HfF4(-111), reaction Hf* + 4 F* + 4 CH4(g) → Hf vacancy + Hf(CH3)4(g) + 4 HF(g) at a top Hf atom (originally bonded to 6 F), 1.78 nm² cell; HSE06-D3(BJ)//r2SCAN+rVV10 (remark: r2SCAN+rVV10 missed its lab check on which materials etch); ΔE_rxn per atom removed (overall reaction) 12.14 eV
NiCl₂(10-14) surface with one added formula unit of NiCl₂, reaction Ni* + 2 Cl* + 2 NMe3(g) → NiCl2(NMe3)2(g) at the added Ni atom (originally bonded to 4 Cl), A = 1.44 nm² per surface cell; HSE06-D3(BJ)//r2SCAN+rVV10 (remark: not checked against measurements); ΔE_rxn per atom removed (overall reaction) -1.09 eV
fluorinated α-Al₂O₃(0001) with 10.2 F/nm², reaction Al* + 3 F* + 3 NH3(g) → Al vacancy + Al(NH2)3(g) + 3 HF(g) at a top Al atom (originally bonded to 3 F and 3 O), reconstructed surface, 1.37 nm² cell; rev-vdW-DF2//r2SCAN+rVV10 (remark: r2SCAN+rVV10 missed its lab check on which materials etch; the surface has many rebuilt forms, and lower ones may exist); ΔE_rxn per atom removed (overall reaction) 7.03 eV
bulk SnF4 (I4/mmm), etch reaction SnF4(s) + 3 HI(g) → SnFI3(g) + 3 HF(g); ωB97M-V//r2SCAN+rVV10 (remark: only r2SCAN+rVV10 has a lab check's verdict); ΔE_rxn per atom removed (overall reaction) -0.04 eV
NiF₂ in its bulk form (P42/mnm), etch reaction NiF2(s) + PMe3(g) → NiF2(PMe3)(g); r2SCAN+rVV10 (remark: a structure isn't fully relaxed; another spin state is close in energy); ΔE_rxn per atom removed (overall reaction) 1.91 eV
SrF2(111), reaction Sr* + 2 F* + 2 HBr(g) → Sr vacancy + SrBr2(g) + 2 HF(g) at a top Sr atom (originally bonded to 7 F), 1.29 nm² cell; rev-vdW-DF2//r2SCAN+rVV10 (remark: r2SCAN+rVV10 missed its lab check on which materials etch); ΔE_rxn per atom removed (overall reaction) 5.66 eV
β-ZrF₄(100) carrying one extra ZrF₄ formula unit, reaction Zr* + 4 F* + SiI4(g) → ZrF3I(g) + SiFI3(g) at the added Zr atom (originally bonded to 6 F), A = 1.54 nm² per surface cell; r2SCAN+rVV10 (remark: this method missed its lab check on which materials etch); ΔE_rxn per atom removed (overall reaction) 1.77 eV
amorphous HfOF₂ model, reaction Hf* + 4 F* + Ga(NMe2)3(g) → Hf vacancy + HfF3(NMe2)(g) + GaF(NMe2)2(g) at a top Hf atom (originally bonded to 6 F), A = 1.39 nm² per surface cell; RPBE//r2SCAN+rVV10 (remark: r2SCAN+rVV10 missed its lab check on which materials etch; one site of one small amorphous model); ΔE_rxn per atom removed (overall reaction) 1.03 eV